Simulation summary

Crystal; Space group; System; Theory; Remark; Result
thortveitite (Sc2Si2O7); #12; +3% biaxial strain in the (100) plane; r²SCAN; -; static k value 10.4
Sn2HfSiO8; #44; -; mBEEF; -; hole effective mass mh* harmonically averaged over directions 1.616 m_0
TaMo5; #12; -; PET-MAD-S 1.6 (machine-learned potential); without LO-TO splitting; top zone-centre optical mode 221 cm^-1
RbGeP; R3m; -; PET-OMAD-S (machine-learned potential); -; bulk modulus B0 35 GPa
IrPt5Ni3; #157; -; PET-OMat-S (machine-learned potential); -; "Voigt–Reuss–Hill shear modulus 89.92 GPa; Hill Young's modulus EH 238.6 GPa; elastic stiffness constant C11 385.4 GPa; elastic stiffness constant C12 176.7 GPa; elastic stiffness constant C13 151.6 GPa; elastic stiffness constant C33 344.8 GPa"
CdAc2O4; #139; -; DD-RSH-CAM; -; calculated smallest direct gap 5.236 eV
B7P2As3Sb2; #160; +1.2% biaxial strain in the (11-20) plane; PET-MAD-S 1.6 (machine-learned potential); -; "strain energy per atom 4.114 meV atom⁻¹; ⟨σ∥⟩ (tension positive) 3.800 GPa"
MoNbNi; #46; -; r²SCAN; -; "calculated density 9.304 g/cc; nearest-neighbor distance averaged over all atoms 2.515 Å; lattice parameter a 4.777 Å; lattice constant b 6.085 Å; cell length c 6.079 Å; mean bond length between the Mo site and its 15 nearest neighbours 2.933 Å"